Calculations on Mg5S3Se2 (space group I-4m2) with DFT-LDA yield a cell volume per atom of 24 Å³/atom.